Computed values

AcAl4 (space group I4/mmm) by r²SCAN -> net moment 0.00 μB per atom
ScW2 intermetallic (space group Fd-3m, cubic), (111) facet, alternative termination by r²SCAN -> surface energy 2.62 J/m²
TlSnI3 (thallium tin triiodide) (space group Cmcm, orthorhombic) by r2SCAN+rVV10 -> density 5.93 g/cm³, energy above competing phases -5 meV/atom, cohesive energy 2.65 eV/atom
half-Heusler HfIrSb (space group F-43m) by HSE06 -> computed least direct gap 1.74 eV
indium tantalum nitride (InTaN2) (space group R-3m, rhombohedral) by r²SCAN -> volume 14.2 Å³ per atom
ordered GaZrTe0.5Se0.5 (space group P4mm, tetragonal) by r2SCAN+rVV10 -> volume 20.6 Å³ per atom
Na6ZnS4 (space group P63mc) by r²SCAN -> density 2.34 g/cm³, energy above competing phases -19 meV/atom, cohesive energy 3.04 eV/atom
HfCoGa5 intermetallic (space group P4/mmm, tetragonal) by r²SCAN -> density 8.88 g/cm³, energy above competing phases -20 meV/atom, cohesive energy 3.96 eV/atom, states at Fermi level 0.32 per eV per atom
Si: silicon with 1 F and 2 Si added, structure 3dae2d by r²SCAN -> energy from the start -1.80 eV
barium niobium oxide (Ba2NbO4) (space group I4/mmm, tetragonal) by r2SCAN+rVV10 -> density 6.43 g/cm³, energy above competing phases 3 meV/atom, cohesive energy 6.32 eV/atom, states at Fermi level 0.29 per eV per atom
platinum palladium silicide (Pt2PdSi) (space group I4/mcm, tetragonal) by r²SCAN -> energy of formation -0.52 eV per atom
PrP5 (space group P21/m) by HSE06 (remark: 4f levels left out) -> computed band gap 0.52 eV
MoS2, doped with 10^20.7 cm⁻³ Nb, grown at 700 °C with anion share 0.7 by VASP (PBEsol with hybrid band edges) -> log10 of the holes per cm³ 20.70, acceptor level 0.177 eV, supersaturation 0.392 eV
L1_2 Pd3Sn at Sn richness 0 by VASP (PBEsol) -> share of the leading facets 61.9 %
Ge: germanium with 1 B and 1 N added, and 3 Ge removed, in charge state −1, structure 814a2f by r²SCAN -> energy from the start -0.62 eV
calcium copper silicide (Ca3Cu2Si2) (space group R-3m, rhombohedral) by r²SCAN -> volume 24.3 Å³ per atom